DFT results

crystal & symmetry & system & theory & remark & result & measured \\
\hline
NaAuC2 & #123 & (110) facet, d_slab = 10.5 Å & HSE06 & - & surface energy per unit area 0.2 J/m2 & - \\
SrRhAs & P213 & (001) surface, 13.0 Å film & LDA & - & D(E) averaged from about 0.2 eV below to about 0.2 eV above E_F 0.525 states/eV per atom & - \\
Co4Ni3 & #176 & (0001) facet, d_slab = 9.9 Å & HSEsol & doubtful & degree of spin polarisation around E_F 14.36 % & - \\
LuAlNb2O8 & #1 & neutral Nb vacancy (5-fold site), 36 atoms/cell & DD-PBE0 & - & calculated largest energy gap near the Fermi level 3.459 eV; calculated energy of the lowest unoccupied state relative to the highest occupied state 3.459 eV; net μ_spin per cell 5 μ_B; largest local spin magnetic moment μ_spin 1.403 μ_B & - \\
quadruple perovskite CaPd3V4O12 & - & - & r²SCAN & - & D(E) averaged from about 0.4 eV below to about 0.4 eV above E_F 0.420 states/eV per atom; degree of spin polarisation around E_F 81.27 %; largest local spin magnetic moment μ_spin 0.945 μ_B & - \\
zinc gallium selenide & #111 & - & TPSSh & - & calculated largest energy gap near the Fermi level 1.982 eV; calculated energy of the lowest unoccupied state relative to the highest occupied state 1.982 eV & ZnGa2Se4 (phase not stated): band gap 2.2 eV (298 K, approximate) \\
GaAl2BP4 & Amm2 & - & r²SCAN & - & lattice parameter along the a axis 3.695 Å; b 7.413 Å; lattice parameter c 10.62 Å & - \\
Cd3ZnS4 & Cc & neutral Zn vacancy, 32-atom cell & r²SCAN & doubtful: the moment doesn't fit the electron count, so bands are partly filled on this k-mesh & net μ_spin per cell 1.769 μ_B; largest local spin magnetic moment μ_spin 0.273 μ_B & - \\